First-principles data

* α-quartz SiO2(10-10) with 7.6 vicinal silanols per nm², etch step (*O)Si(OH)3 + H2O(g) → *OH + Si(OH)4(g) (H2O breaking the last Si-O back bond; once the site has reacted with 2 H2O), 1.31 nm² cell: HSE06-D3(BJ)//r2SCAN+rVV10 theoretical band gap of the thin slab before the reaction step, including surface states 7.48 eV, vacuum-referenced highest occupied eigenvalue of the slab prior to the step -8.95 eV, position of the slab's lowest empty level prior to reaction, with the vacuum level set to zero -1.46 eV, theoretical thin-slab band gap including surface states after the reaction step and removal of any gaseous product 7.41 eV, highest occupied eigenvalue of the reacted slab, referenced to the vacuum level, with no gas-phase products present -9.27 eV, vacuum-aligned lowest unoccupied level of the product slab, free of gaseous products -1.85 eV